Simulation summary

Within DFT (PBEsol), MnFeSi (P-62m) is found to have a polycrystalline transverse sound velocity of 3.510 km/s and a Debye temperature from elastic constants of 518.6 K.
Within PET-OMat-S (machine-learned potential), Ti2CrMnO8 (Cm) is found to have a polycrystalline transverse sound velocity of 3.933 km/s and a Debye temperature from elastic constants of 576.7 K.
Ca<sub>3</sub>MgS<sub>3</sub>O (Amm2) was studied in DFT (PBEsol), where its polycrystalline transverse sound velocity equals 3.689 km/s and its Debye temperature from elastic constants equals 446.3 K.
HfZrS (Imm2) was studied in PET-OMat-S (machine-learned potential), where its polycrystalline transverse sound velocity equals 2.618 km/s and its Debye temperature from elastic constants equals 321.0 K.
Within PET-OMat-S (machine-learned potential), Cs4PdPtNi2H12 (C2/m) is found to have a polycrystalline transverse sound velocity of 1.563 km/s and a Debye temperature from elastic constants of 200.6 K.
SrPdMnGe<sub>2</sub> (I-4m2) was studied in DFT (PBEsol), where its polycrystalline transverse sound velocity equals 2.466 km/s and its Debye temperature from elastic constants equals 306.2 K.
Within MACE-MPA-0 (machine-learned potential), Ba<sub>4</sub>SiGeO<sub>8</sub> (Pm) is found to have a polycrystalline transverse sound velocity of 1.685 km/s and a Debye temperature from elastic constants of 210.1 K.
Cu<sub>2</sub>AlGaSe<sub>2</sub>Te<sub>2</sub> (C2) was studied in PET-OMat-S (machine-learned potential), where its polycrystalline transverse sound velocity equals 2.164 km/s and its Debye temperature from elastic constants equals 245.5 K.
NiAg<sub>2</sub>CuIr<sub>3</sub> (Cm) was studied in MACE-MPA-0 (machine-learned potential), where its polycrystalline transverse sound velocity equals 2.052 km/s and its Debye temperature from elastic constants equals 282.5 K.
W<sub>2</sub>S<sub>5</sub>O (C2/m) was studied in PET-OMAD-S (machine-learned potential) (remark: doubtful: it relaxed to a cell whose proportions differ from the given one's by over 8%), where its polycrystalline transverse sound velocity equals 1.922 km/s and its Debye temperature from elastic constants equals 219.4 K.
AlGa<sub>3</sub>S<sub>6</sub> (Cm) was studied in r2SCAN meta-GGA, where its polycrystalline transverse sound velocity equals 2.728 km/s and its Debye temperature from elastic constants equals 310.9 K.
Ac<sub>2</sub>Cu<sub>2</sub>O<sub>2</sub>SeS (Imma) was studied in MACE-MPA-0 (machine-learned potential), where its polycrystalline transverse sound velocity equals 1.885 km/s and its Debye temperature from elastic constants equals 234.1 K.
Ti<sub>12</sub>HfIn<sub>3</sub> (Imm2) was studied in PET-OMat-S (machine-learned potential), where its polycrystalline transverse sound velocity equals 2.672 km/s and its Debye temperature from elastic constants equals 337.1 K.
NbCoC<sub>2</sub> (P4/mmm) was studied in r2SCAN meta-GGA, where its polycrystalline transverse sound velocity equals 4.537 km/s and its Debye temperature from elastic constants equals 699.2 K.
Within PET-MAD-S 1.6 (machine-learned potential), BaZn<sub>2</sub>Al<sub>2</sub>Ga<sub>3</sub> (Cm) is found to have a polycrystalline transverse sound velocity of 2.305 km/s and a Debye temperature from elastic constants of 281.9 K.
Within PET-OMat-S (machine-learned potential), Mn<sub>3</sub>FePt<sub>2</sub>Al<sub>6</sub> (I4mm) is found to have a polycrystalline transverse sound velocity of 2.148 km/s and a Debye temperature from elastic constants of 306.4 K.